Task: estimate the rev-vdW-DF2 result for Ti(CH3) adsorbed on the silicon-terminated (021) face of the C49 polymorph of TiSi2 (a axis shortest, b axis longest).
Answer: shortest Ti–Si bond length between adsorbate and surface 2.55 Å, nearest-neighbour distance from adsorbate Ti to surface Ti 2.77 Å, shortest C–Si bond length between adsorbate and surface 2.11 Å, intramolecular Ti–C bond length of the adsorbed species 2.22 Å and maximum C-H bond length within the adsorbate 1.12 Å